Simulation summary

Calculations on O vacancy with added H near the amorphous HfO$_{2}$/amorphous InGaZn$_{4}$O$_{7}$ interface (1.0 Å into the amorphous HfO2 from interface 1) with HSE06 (remark: one site in one model; the defect moves or rebonds away from this site; a lower structure may be missing; the passivant doesn't stay bonded at the defect; includes a wider rearrangement of the stack; its depth differs with its charge; not checked against measurements) yield a binding energy (positive if bound) relative to interstitial H 4.7 Å into the amorphous HfO2 (Fermi level at the VBM of amorphous InGaZn4O7) of -1.03 eV, a binding energy (positive if bound) relative to interstitial H 4.7 Å into the amorphous HfO2 (Fermi level at mid-gap of amorphous InGaZn4O7) of -1.03 eV and a binding energy (positive if bound) relative to interstitial H 4.7 Å into the amorphous HfO2 (Fermi level at the CBM of amorphous InGaZn4O7) of -1.03 eV.